Task: estimate the DFT-PBE result for Ag2GaAlS4 (Fmm2).
Answer: ΔE vs. I-4 order 31.70 meV per atom

Q: What does DFT-r2SCAN give for MgGePb2N4 (Ama2) (remark: doubtful: it includes the strain energy of another functional's geometry)?
A: The ΔE vs. I-4 order is 29.04 meV per atom.

Task: estimate the DFT (LDA) result for Cd2SnGeAs4 (Aem2).
Answer: ΔE vs. I-4 order 34.04 meV per atom

Q: What does DFT-PBEsol give for defect stannite zinc thiogallate (remark: doubtful: it includes the strain energy of another functional's geometry)?
A: The ΔE vs. I-4 order is 6.479 meV per atom.